PBE+D3(BJ) gives AlB₃N₄ (No. 44) (pressurized to 1.5 GPa) a longest center-to-vertex distance in the Al coordination polyhedron of 1.693 Å and a (V − V_0)/V_0 of -4.378 %.
GGA-PBE predicts that Au₂GaAl₃ (No. 47) has a longest center-to-vertex distance in the Al coordination polyhedron of 2.817 Å.
GGA-PBE gives InAlAsN (No. 25) (+1.5% (001) biaxial strain) a longest center-to-vertex distance in the Al coordination polyhedron of 1.913 Å and an ε_⊥ (normal to the (001) plane) of -1.573 %.
GGA-PBEsol gives Ga₂ScAlO₆ (No. 1) a longest center-to-vertex distance in the Al coordination polyhedron of 2.099 Å.
GGA-PBE predicts that Ga₂Al₂As₃Bi (No. 6) (+0.5% strain applied along the [100] axis) has a longest center-to-vertex distance in the Al coordination polyhedron of 2.692 Å.
rev-vdW-DF2 gives AlB2N3 (Amm2) (at 3 GPa) a longest center-to-vertex distance in the Al coordination polyhedron of 1.806 Å and a (V − V_0)/V_0 of -6.286 %.
GGA-PBEsol predicts that AlTaO4 (Pbcn) (-1% biaxial strain in the (001) plane) has a longest center-to-vertex distance in the Al coordination polyhedron of 1.901 Å and an ε_⊥ (normal to the (001) plane) of 0.867 %.
GGA-PBEsol gives Ga₂AlBP₄ (No. 6) (-3% (001) biaxial strain) a longest center-to-vertex distance in the Al coordination polyhedron of 2.333 Å and an ε_⊥ (normal to the (001) plane) of 1.764 %.